Calculated properties

r2SCAN+rVV10 gives Fe$_\text{Co}$ in cobalt(II) telluride (CoTe) in P4/nmm (1 of 16 replaced) an a of 3.708 Å, a lattice parameter c of 6.435 Å, an avg. dopant–NN distance (8 neighbors) of 2.604 Å and a change in cell volume per atom of 6.321 %.
r²SCAN gives PtSeTe in P2$_1$/m a density of states within about 0.4 eV of the Fermi energy of 0.319 states/eV per atom.
HSE predicts that the (110) surface of radium oxide (RaO) in Fm$\bar{3}$m (4.0 Å thick layer) has an electron affinity of 1.1 eV.
r²SCAN predicts that neutral B$_\text{i}$ in Cr$_3$W in P4/mmm (periodic cell with 32 atoms) (remark: doubtful) has a density of states within about 0.4 eV of the Fermi energy of 0.336 states/eV per atom, a spin polarisation in the vicinity of the Fermi level of -28.62 %, a total spin moment per cell of 0.323 Bohr magnetons and a largest local magnetic moment (spin contribution) of 2.506 Bohr magnetons.
GGA-PBEsol predicts that CdZn2Te3 in Imm2 (remark: without LO-TO splitting) has a highest-frequency Γ mode without LO–TO splitting of 182 cm^-1.
r2SCAN+SOC predicts that Al$_2$InPSb$_2$(11$\bar{2}$0) in P3m1 (10.7 Å thick layer) (remark: doubtful: it includes the strain energy of another functional's geometry) has a surface formation energy of 0.4 J/m².
sX-LDA predicts that the (110) surface of Ca2MgAu in P4/mmm (10.2 Å film) (remark: doubtful) has a density of states within about 0.2 eV of the Fermi energy of 0.721 states/eV per atom.
r²SCAN predicts that Al$_4$Cu$_4$Mo$_3$ in Cm has a density of states within about 0.4 eV of the Fermi energy of 0.477 states/eV per atom.